Relaxed structures from a DFT study of an N dangling bond (backed by two Si) near the interface of Si3N4 on GaN(1-100)

They can include metastable forms and reference structures, such as a clean host or a free molecule. Learned potentials proposed many of the starting structures, and made any amorphous part.

A periodic cell (Ga160H35N300Si100, charge +1), relaxed in HSE06:
595
Lattice="12.7344 10.3688 0 -12.7344 10.3688 0 -0.7444 -0.0573 24.4299" pbc="T T T"
H 7.706 9.907 0.002
Ga -1.8 2.445 0.53
N 4.556 4.473 0.529
Ga -8.052 12.792 0.453
Ga -1.796 12.809 0.528
Ga 4.679 12.793 0.453
Ga -4.951 12.962 0.455
Ga 7.78 12.965 0.452
N 4.553 14.84 0.521
N -11.308 9.611 0.618
N 1.425 9.614 0.613
Ga 1.464 2.532 0.661
N -1.912 4.463 0.749
N -5.05 4.61 0.696
N 1.291 4.58 0.699
N -1.891 9.694 0.687
N 10.841 9.696 0.697
Ga 1.464 12.897 0.656
N 1.294 14.946 0.687
N -5.045 14.977 0.704
N -1.907 14.826 0.753
Ga -1.9 7.729 0.927
Ga 1.278 7.692 0.913
Ga -8.184 7.751 0.928
Ga 4.551 7.752 0.931
N -8.003 9.69 0.852
N 4.729 9.693 0.855
Ga -1.9 18.099 0.941
Ga 1.28 18.058 0.91
Ga -5.021 7.713 0.963
Ga 7.711 7.713 0.973
N -4.966 9.652 0.979
N 7.765 9.652 0.986
Ga -0.195 10.337 1.518
Ga 12.54 10.339 1.518
N -3.397 12.318 1.544
N 9.333 12.322 1.544
N -0.194 1.924 1.556
Ga 2.951 5.138 1.578
Ga -9.704 10.342 1.635
Ga 3.028 10.34 1.639
N -9.641 12.302 1.599
N -0.192 12.29 1.554
N 3.09 12.3 1.599
N -6.483 12.359 1.58
N 6.249 12.36 1.579
Ga 2.951 15.504 1.572
Ga -3.461 5.139 1.737
Ga -0.295 5.147 1.692
Ga 6.101 5.128 1.688
Ga -3.379 10.38 1.736
Ga 9.35 10.383 1.738
Ga -3.456 15.506 1.741
Ga -0.29 15.513 1.688
Ga 6.099 15.498 1.681
N -6.633 7.064 1.835
N -0.321 7.106 1.848
N 2.912 7.089 1.757
N 6.097 7.064 1.842
Ga -6.514 10.422 1.79
Ga 6.215 10.423 1.794
N -0.317 17.471 1.847
N 2.914 17.454 1.753
N -3.452 7.077 1.877
N -3.454 17.444 1.884
Ga -0.211 2.543 3.434
Ga 3.026 2.561 3.445
N 2.973 4.516 3.444
N -0.205 9.719 3.424
Ga -3.393 12.923 3.445
Ga -0.21 12.908 3.434
Ga 3.024 12.926 3.445
Ga 9.339 12.927 3.444
N 2.974 14.881 3.438
N -0.205 20.088 3.422
N -3.427 4.498 3.547
N -0.241 4.495 3.514
N -9.752 9.7 3.472
N 2.979 9.7 3.477
Ga -6.55 12.939 3.456
Ga 6.182 12.939 3.454
N -6.605 14.878 3.513
N -3.427 14.863 3.549
N -0.239 14.861 3.509
N 6.131 14.879 3.507
Ga -6.601 7.75 3.616
Ga 2.94 7.735 3.574
Ga 6.127 7.75 3.623
Ga -3.419 7.751 3.647
Ga -0.254 7.76 3.62
N -6.561 9.713 3.585
N -3.374 9.714 3.555
N 6.165 9.713 3.588
N 9.356 9.715 3.555
Ga -0.253 18.128 3.617
Ga 2.943 18.103 3.566
Ga 9.311 7.751 3.65
N -1.796 1.928 4.393
N 1.402 1.933 4.369
Ga 1.373 5.141 4.405
Ga 4.538 5.154 4.434
Ga -11.352 10.348 4.374
Ga -8.175 10.349 4.437
Ga -1.768 10.345 4.426
Ga 1.379 10.346 4.384
Ga 4.554 10.347 4.447
Ga 10.965 10.348 4.417
N -8.14 12.3 4.412
N -4.97 12.3 4.415
N -1.795 12.294 4.394
N 1.402 12.3 4.371
N 4.593 12.298 4.413
N 7.762 12.301 4.412
Ga 1.375 15.506 4.399
Ga 4.539 15.52 4.426
Ga -1.822 5.143 4.461
Ga -5.016 5.153 4.46
N -8.205 7.105 4.49
N -5.019 7.104 4.53
N -1.829 7.098 4.537
N 1.355 7.099 4.487
N 4.525 7.108 4.505
N 7.711 7.101 4.53
Ga -4.967 10.351 4.473
Ga 7.76 10.353 4.468
Ga -5.016 15.519 4.463
Ga -1.821 15.508 4.457
N -1.83 17.464 4.529
N 1.357 17.465 4.476
Ga 1.394 2.561 6.232
N -11.347 9.7 6.224
N 1.383 9.7 6.236
Ga 1.393 12.923 6.235
Ga -1.795 2.555 6.255
N -5.003 4.512 6.293
N -1.816 4.504 6.3
N 1.388 4.513 6.259
N 4.559 4.521 6.278
Ga -8.18 7.748 6.309
Ga -5.005 7.746 6.344
Ga -1.82 7.737 6.348
Ga 1.371 7.74 6.308
Ga 4.549 7.749 6.329
Ga 7.722 7.744 6.34
N -8.174 9.706 6.266
N -4.972 9.701 6.292
N -1.774 9.696 6.269
N 4.554 9.706 6.281
N 7.753 9.699 6.282
N 10.956 9.696 6.259
Ga -8.153 12.938 6.261
Ga -4.978 12.929 6.272
Ga -1.793 12.917 6.258
Ga 4.581 12.933 6.263
Ga 7.754 12.933 6.267
N -5.006 14.877 6.295
N -1.816 14.868 6.294
N 1.388 14.877 6.252
N 4.563 14.885 6.27
Ga -1.824 18.104 6.336
Ga 1.373 18.107 6.293
N -0.19 1.918 7.186
Ga -3.415 5.14 7.227
Ga -0.207 5.136 7.197
Ga 2.972 5.153 7.208
N -6.6 7.109 7.248
N -0.217 7.092 7.228
N 2.957 7.107 7.232
Ga -12.92 10.333 7.168
Ga -9.767 10.347 7.161
Ga -6.576 10.35 7.171
Ga -3.37 10.332 7.182
Ga -0.187 10.329 7.196
Ga 2.958 10.343 7.184
Ga 6.159 10.347 7.176
Ga 9.352 10.336 7.156
N -9.753 12.302 7.187
N -6.571 12.305 7.216
N -3.381 12.287 7.2
N -0.19 12.284 7.191
N 2.981 12.299 7.189
N 6.165 12.303 7.215
N 9.351 12.29 7.195
Ga -6.589 15.523 7.227
Ga -3.415 15.501 7.222
Ga -0.208 15.498 7.186
Ga 2.975 15.515 7.195
Ga 6.147 15.523 7.222
N -3.424 17.455 7.239
N -0.218 17.456 7.206
N 2.963 17.47 7.207
N -3.42 7.093 7.253
N 6.137 7.11 7.26
Ga -0.181 2.54 9.042
Ga -3.387 2.55 9.047
N -0.199 4.488 9.038
Ga -9.756 7.746 9.019
N -9.747 9.704 8.994
N -6.571 9.719 8.988
N -3.373 9.678 8.999
N -0.17 9.682 9.039
N 2.972 9.71 9.024
N 6.174 9.715 8.994
N 9.342 9.669 8.964
Ga -0.182 12.899 9.048
Ga 2.995 12.943 9.034
Ga -9.737 12.952 9.032
N -0.201 14.852 9.027
N 2.998 14.893 9.046
Ga -0.232 18.091 9.019
N -0.171 20.05 9.011
N -3.432 4.496 9.07
N 2.994 4.529 9.06
Ga -3.438 7.721 9.084
Ga -0.23 7.723 9.052
Ga -6.589 7.761 9.077
Ga 2.964 7.751 9.054
Ga 6.151 7.758 9.094
Ga -3.378 12.911 9.054
Ga 6.176 12.949 9.07
Ga -6.56 12.953 9.07
N -6.577 14.897 9.069
N -3.43 14.86 9.068
N 6.16 14.894 9.063
Ga -3.449 18.083 9.061
Ga 10.925 10.3 9.848
N -1.832 7.045 9.949
Ga -11.305 10.327 9.935
Ga -4.964 10.344 9.883
Ga -1.784 10.288 9.933
Ga 7.779 10.331 9.895
Ga -8.154 10.393 9.883
Ga 4.584 10.392 9.878
Ga -1.813 15.452 9.942
Ga 1.39 15.492 9.941
N -1.837 17.409 9.911
N 1.37 17.454 9.903
N -1.776 1.876 9.964
N 1.428 1.906 9.992
Ga -5.015 5.147 10.05
Ga -1.814 5.091 9.952
Ga 1.388 5.131 9.97
Ga 4.589 5.168 10.021
N -8.193 7.119 9.984
N -5.031 7.098 10.045
N 1.364 7.092 9.96
N 4.548 7.12 9.991
Ga 1.409 10.325 10.005
N -1.773 12.248 9.985
N -4.962 12.307 10.005
N 1.428 12.282 10.001
N 7.775 12.296 10.011
N -8.172 12.351 10.017
N 4.567 12.351 10.013
Ga -5.012 15.51 10.049
Ga 4.591 15.532 10.008
N 7.722 7.095 10.07
N 10.936 9.599 11.627
N -1.76 9.588 11.722
N 7.812 9.646 11.673
N -4.96 9.676 11.652
N -8.118 9.765 11.663
N 4.649 9.769 11.652
Ga -1.915 18.005 11.708
Ga 1.35 18.099 11.681
Ga -1.771 2.452 11.822
Ga 1.486 2.516 11.837
N -1.823 4.384 11.758
N 1.417 4.454 11.797
Ga -1.886 7.641 11.771
Ga 1.31 7.741 11.764
Ga -8.234 7.808 11.782
Ga 4.511 7.812 11.789
N -11.259 9.684 11.808
Ga -1.74 12.845 11.836
Ga 1.465 12.913 11.837
N -1.805 14.798 11.768
N 1.406 14.867 11.78
N -5.065 4.531 11.916
N 4.623 4.607 11.89
Ga 7.693 7.723 11.945
Ga -5.072 7.751 11.902
N 1.446 9.704 11.875
Ga 7.807 12.948 11.872
Ga -8.153 13.031 11.879
Ga -4.922 12.953 11.867
Ga 4.584 13.025 11.875
N -5.057 14.911 11.916
N 4.627 14.974 11.876
Ga -12.939 10.276 12.506
N -0.287 6.944 12.629
Ga -3.36 10.134 12.642
Ga -6.497 10.399 12.551
Ga 6.264 10.393 12.552
N -0.272 17.443 12.586
Ga -0.226 4.949 12.715
N 2.877 7.105 12.709
Ga 9.391 10.112 12.661
N -6.547 12.323 12.655
N 6.186 12.311 12.664
Ga -0.217 15.426 12.707
Ga 2.964 15.521 12.744
N 2.847 17.459 12.706
N -0.084 1.806 12.761
Ga -3.392 4.942 12.799
Ga 2.96 5.168 12.769
N -3.453 6.926 12.765
Ga -9.579 10.32 12.797
Ga -0.205 10.28 12.79
Ga 3.165 10.329 12.767
N -3.332 12.098 12.796
N 9.397 12.076 12.803
N -0.084 12.28 12.781
Ga -3.387 15.312 12.804
N 6.025 7.34 12.941
N -6.729 7.356 12.938
N -3.375 17.289 12.858
N -9.691 12.284 12.994
N 3.043 12.293 12.974
Ga -6.603 5.286 13.051
Ga -6.6 15.651 13.056
H -6.557 12.5 13.659
H 6.181 12.493 13.668
H -0.914 19.826 13.795
Si -0.376 18.356 14.04
N 3.897 9.163 14.145
Si -10.089 7.933 14.242
Si 2.702 7.99 14.233
N -8.921 9.119 14.177
N -3.788 9.171 14.219
H -0.735 9.949 14.194
Si -0.283 7.402 14.292
N 9.215 9.142 14.325
N 6.522 9.871 14.342
N -3.419 3.853 14.381
N -0.321 4.014 14.352
N 3.194 4.348 14.417
Si -3.457 7.517 14.443
Si -7.301 8.525 14.358
Si 5.507 8.523 14.353
N -6.388 9.946 14.375
N -3.455 14.233 14.38
N -0.231 14.55 14.371
N 3.189 14.707 14.394
Si -3.13 2.162 14.52
Si -0.084 2.359 14.474
Si -3.151 12.548 14.516
Si -0.085 12.853 14.473
N 1.073 8.435 14.599
Si 2.921 13.03 14.638
Si -3.266 17.828 14.586
N 1.085 18.938 14.618
Si -9.809 13.038 14.662
N -1.844 7.496 14.946
N 6.025 15.347 14.998
N -6.688 15.37 15.012
N -1.534 1.683 15.081
N -1.548 12.239 15.133
Si -4.879 10.014 15.187
Si 8.001 9.969 15.21
N -1.566 17.908 15.168
N 1.413 2.152 15.404
N 0.304 6.269 15.412
N 1.403 12.564 15.395
Si 4.495 4.427 15.537
N -4.337 6.312 15.482
Si 4.484 14.768 15.516
N -4.269 16.666 15.532
N -0.384 17 15.466
H -1.49 11.335 15.586
N -4.138 11.564 15.627
N 8.621 11.566 15.64
H -1.543 0.852 15.658
N 2.889 7.159 15.695
N -7.294 7.516 15.726
N 2.621 17.367 15.679
Si -0.372 4.817 15.849
N 5.595 7.574 15.767
N -8.457 13.028 15.818
N 4.274 13.006 15.795
Si -0.516 15.311 15.837
Si -3.575 4.67 15.857
H -1.784 7.311 15.941
Si -3.619 14.998 15.877
Si -6.015 6.317 16.038
Si 6.784 6.318 16.059
Si 1.28 7.441 16.087
Si 1.039 17.902 16.052
N -1.971 4.856 16.509
N -5.127 9.005 16.537
H -5.477 13.851 16.511
H 7.303 13.887 16.477
N -2.048 15.179 16.548
Si -8.706 7.058 16.644
N 7.741 8.997 16.568
Si 4.207 7.12 16.699
H 6.75 8.809 16.679
H -6.12 8.892 16.713
N -4.496 3.54 16.878
N -10.554 10.486 16.911
N 2.208 10.495 16.89
N -4.536 13.885 16.896
N 4.267 5.378 16.99
H 1.542 15.302 17.011
N 4.214 15.713 16.971
H 1.564 4.866 17.119
Si 1.608 12.141 17.126
Si 1.601 1.768 17.156
N 0.626 4.499 17.236
N 0.568 15.058 17.177
Si -4.105 12.218 17.301
Si 8.637 12.239 17.302
N 0.764 8.036 17.545
H -2.876 9.724 17.539
Si -8.33 12.613 17.483
Si 4.404 12.618 17.468
N 0.726 18.424 17.575
H 9.898 9.781 17.664
Si 1.019 9.73 17.843
N -6.151 6.252 17.876
N 6.606 6.264 17.907
Si -4.252 9.432 17.93
Si -11.74 9.746 17.89
N -0.703 9.976 17.936
N -8.975 8.088 18.017
Si 8.519 9.461 17.996
N -7.984 10.967 18.027
N 4.756 10.982 18.032
N -0.734 20.348 17.951
Si -1.889 5.352 18.119
N 3.834 8.108 18.077
Si -9.342 9.841 18.087
Si 3.412 9.851 18.096
N -9.904 12.9 18.146
N 2.825 12.92 18.117
Si -1.942 15.734 18.138
N 0.214 12.438 18.211
N -7.128 13.659 18.244
N 5.6 13.669 18.227
Si 5.34 15.468 18.232
N 0.218 2.011 18.281
N -2.655 2.124 18.287
Si 5.369 5.093 18.258
N -1.854 7.05 18.302
N -5.03 11.002 18.286
N 7.708 11.028 18.298
N -2.663 12.48 18.28
N -1.883 17.413 18.346
Si -0.676 8.23 18.46
Si -0.725 18.61 18.473
Si -1.26 1.069 18.73
Si 0.353 3.711 18.734
Si -1.24 11.449 18.698
Si 0.342 14.15 18.659
H 2.313 16.555 18.846
H 2.335 6.194 18.852
N -3.419 5.138 18.964
N -4.321 8.059 18.955
N 8.425 8.085 19.018
Si -6.562 10.631 19.027
Si 6.18 10.655 19.033
N -3.45 15.5 19.003
N -1.178 4.234 19.238
N -10.667 9.855 19.247
N 2.069 9.851 19.225
N -1.191 14.607 19.216
Si -5.929 7.492 19.27
Si 6.821 7.516 19.301
Si -2.791 3.532 19.413
Si -3.226 6.843 19.387
Si 3.414 7.006 19.41
N -6.759 8.988 19.388
N 6.006 9.017 19.414
Si -2.799 13.889 19.411
Si -3.239 17.21 19.434
Si 3.388 17.38 19.389
N 4.765 5.864 19.711
N 4.755 16.256 19.687
Si 2.723 13.29 19.836
Si 2.742 2.898 19.867
N 1.556 4.184 19.919
H -5.249 4.356 19.883
Si -6.953 13.138 19.911
Si 5.766 13.157 19.902
N 1.538 14.578 19.878
H -5.243 14.724 19.903
N -0.162 8.382 20.065
N -0.18 18.762 20.072
H -7.416 8.924 20.161
H 5.314 8.951 20.154
N 11.026 10.844 20.377
N -1.682 10.852 20.352
Si -11.279 8.93 20.522
Si 1.469 8.93 20.511
N -6.731 11.54 20.505
N 5.986 11.563 20.508
N -8.434 13.643 20.503
N 4.281 13.672 20.479
N -5.796 14.213 20.594
N 6.934 14.222 20.581
N -9.938 7.837 20.795
N 2.806 7.836 20.806
N -3.303 2.844 20.933
N -3.303 13.199 20.93
H -0.671 13.716 20.922
H -0.684 3.373 20.968
N -2.783 6.892 21.004
N -5.875 7.232 21.003
N 6.846 7.237 21.024
N -10.642 12.192 21.002
N 2.079 12.207 20.968
N -2.785 17.248 21.043
Si 4.774 4.802 21.116
Si 4.765 15.197 21.098
H -2.073 6.186 21.211
Si -0.87 9.523 21.157
H -2.071 16.547 21.249
Si -0.884 19.889 21.177
H -5.734 6.278 21.295
H 6.893 6.276 21.319
H 2.733 11.527 21.326
H -9.991 11.517 21.374
Si 1.729 15.373 21.443
Si 1.74 4.988 21.471
Si -2.135 1.724 21.566
N -0.657 2.548 21.556
Si -2.126 12.087 21.556
N -0.657 12.926 21.558
N -12.06 9.779 21.814
N 0.686 9.781 21.802
N 3.343 5.223 21.878
Si -4.725 13.607 21.883
Si 8.002 13.615 21.875
N 3.334 15.622 21.859
Si 0.94 12.704 22.14
Si 0.937 2.328 22.153
Si -6.857 11.381 22.301
Si 5.871 11.392 22.301
N 1.142 16.771 22.348
N 1.154 6.395 22.362
Si -2.968 7.834 22.382
Si -5.809 8.271 22.443
Si -2.973 18.199 22.41
H -1.178 3.916 22.482
Si 2.612 7.454 22.5
Si 6.921 8.275 22.459
N -1.775 9.069 22.512
H -1.176 14.292 22.456
Si 2.613 17.814 22.488
N -1.779 19.434 22.537
N -4.234 9.037 22.648
N 1.209 14.303 22.639
N 1.2 3.925 22.663
N 8.497 9.037 22.665
N -7.003 9.592 22.668
N 5.731 9.602 22.677
N -7.163 15.226 22.688
N 5.561 15.229 22.674
N -4.302 4.613 22.854
N -1.292 4.86 22.866
N -5.628 12.475 22.908
N 7.101 12.485 22.905
N -4.295 14.972 22.864
N -1.291 15.229 22.864
N -10.054 9.184 23.095
N 2.68 9.187 23.102
N -2.606 11.694 23.193
N 10.118 11.698 23.201
N -8.312 11.625 23.305
N 4.415 11.632 23.304
Si 0.321 5.204 23.432
Si 4.065 5.3 23.434
Si -2.911 10.025 23.382
Si 9.818 10.028 23.393
Si -11.525 10.081 23.384
Si 1.21 10.086 23.377
Si 0.323 15.572 23.42
Si 4.056 15.667 23.423
Si -5.757 5.338 23.52
Si -8.56 9.923 23.529
Si 4.174 9.93 23.533
N 1.016 11.767 23.549
Si -5.747 15.705 23.53
N 1.01 1.391 23.561
Si -2.795 5.165 23.578
N -5.853 7.033 23.646
Si -2.79 15.529 23.585
N -2.855 6.828 23.729
N -9.007 6.928 23.679
N 3.733 6.931 23.68
N 6.881 7.033 23.657
N -2.859 17.19 23.75
H 0.001 6.816 24.088
H 0.009 17.186 24.083
H -5.765 9.85 24.425
